First-principles data

Within HSE06 ΔSCF on r2SCAN+rVV10 geometries, a surface Hf atom (bonded to 4 O, and to 2 F of the adsorbate; 0.8 Å below the adsorbate-free surface's top heavy atom) beside reacted SiF4 (split into F3Si (on Hf and O) and F (on Hf)) on clean (001) face of HfO$_2$ in the monoclinic phase (at a coverage of 0.95/nm²) (remark: its lab check passed, but had no case like this; the surface is metastable, as it has a lower form; its calibration, in a metal, may not carry over; other products may be lower; less sure for a transition metal in a compound) is found to have a core-level Hf 4f7/2 binding energy (from the vacuum level of the adsorbate-free surface, calibrated to one measured line) of 22.43 eV.